DFT results

ZrMoS4, sheet, +1.2% biaxial strain in its plane
functional: PBE
mean distance to the nearest neighbour: 2.469 Å
height between the outermost atoms: 3.156 Å
shortest distance from S to its first shell of neighbours: 2.445 Å
longest distance from S to its first shell of neighbours: 2.639 Å

scandium monoselenide (Fm-3m, no. 225), on the lattice of YSe
functional: PBE
mean distance to the nearest neighbour: 2.885 Å
mean distance from the Sc site to its 6 nearest neighbours: 2.885 Å

Lu2GaScO6 (P-6m2), +3% shear strain between [11-20] and [1-100]
functional: LDA
mean distance to the nearest neighbour: 2.008 Å
shortest distance from Sc to its first shell of neighbours: 1.986 Å
longest distance from Sc to its first shell of neighbours: 2.050 Å

Si3Ge3N8 (Pm, no. 6), +1% biaxial strain in the (001) plane, other dimensions held
functional: PBE
mean distance to the nearest neighbour: 1.781 Å
shortest distance from Ge to its first shell of neighbours: 1.834 Å
longest distance from Ge to its first shell of neighbours: 1.881 Å

hexagonal molybdenum monophosphide, +1.6% uniaxial strain along [11-20], other dimensions held
functional: PBE
mean distance to the nearest neighbour: 2.467 Å
shortest distance from P to its first shell of neighbours: 2.467 Å
longest distance from P to its first shell of neighbours: 2.475 Å

HfZrGe2O8 (C2/m), on the lattice of HfZrTi2O8
functional: r²SCAN
mean distance to the nearest neighbour: 1.938 Å
mean distance from the Ge site to its 7 nearest neighbours: 2.056 Å

Mo2NbZrN4 (P2/m, no. 10), +1.5% biaxial strain in the (001) plane, other dimensions held
functional: PBEsol
mean distance to the nearest neighbour: 2.201 Å
shortest distance from N to its first shell of neighbours: 2.169 Å
longest distance from N to its first shell of neighbours: 2.280 Å

SnZrSe4, 2D sheet
functional: PBEsol
mean distance to the nearest neighbour: 2.685 Å
height between the outermost atoms: 3.198 Å
lattice constant a: 3.716 Å
lattice constant b: 6.686 Å
mean distance from the Se site to its 3 nearest neighbours: 2.705 Å

GaInAs2 (P3m1, no. 156), +1.6% biaxial strain in the (0001) plane, other dimensions held
functional: r²SCAN
mean distance to the nearest neighbour: 2.540 Å
shortest distance from In to its first shell of neighbours: 2.616 Å
longest distance from In to its first shell of neighbours: 2.664 Å

Ni (Fm-3m)
functional: PBE
mean distance to the nearest neighbour: 2.489 Å
lattice constant a: 3.520 Å
mean distance from the Ni site to its 12 nearest neighbours: 2.489 Å
experimental value: a = 3.52 Å

Co12NbTi3 (Cmmm, no. 65), -2.25% biaxial strain in the (010) plane, other dimensions held
functional: PBEsol
mean distance to the nearest neighbour: 2.435 Å
shortest distance from Co to its first shell of neighbours: 2.427 Å
longest distance from Co to its first shell of neighbours: 2.528 Å

Zn5S3Te2 (I4/mmm, no. 139), on the lattice of Sn5S3Te2
functional: LDA
remark: doubtful: a control may not isolate what it is meant to, or may not be quite as described
mean distance to the nearest neighbour: 2.310 Å
mean distance from the Zn site to its 6 nearest neighbours: 2.859 Å

B20 MnSi (P213), -2.4% biaxial strain in the (001) plane, other dimensions held
functional: PBEsol
mean distance to the nearest neighbour: 2.237 Å
shortest distance from Mn to its first shell of neighbours: 2.237 Å
longest distance from Mn to its first shell of neighbours: 2.737 Å

MoW3Si8 (C2/m, no. 12), +3% biaxial strain in the (010) plane, other dimensions held
functional: PBEsol
mean distance to the nearest neighbour: 2.621 Å
shortest distance from Si to its first shell of neighbours: 2.619 Å
longest distance from Si to its first shell of neighbours: 2.712 Å

Ga3In5P3Sb5 (Pm, no. 6), +2.4% biaxial strain in the (100) plane, other dimensions held
functional: r²SCAN
mean distance to the nearest neighbour: 2.616 Å
shortest distance from In to its first shell of neighbours: 2.624 Å
longest distance from In to its first shell of neighbours: 2.872 Å

Ta3Si (Pm-3n, no. 223), on the lattice of V3Si
functional: r²SCAN
mean distance to the nearest neighbour: 2.408 Å
mean distance from the Ta site to its 14 nearest neighbours: 2.718 Å